r2SCAN run on Ir in No. 225, in tension along [211], other stresses relaxed finished: bond length d of the most stretched Ir–Ir pair at a tensile strain of 0% = 2.718 Å, bond length d of the most stretched Ir–Ir pair at a tensile strain of 1% = 2.736 Å, bond length d of the most stretched Ir–Ir pair at a tensile strain of 2.5% = 2.765 Å, bond length d of the most stretched Ir–Ir pair at a tensile strain of 5% = 2.813 Å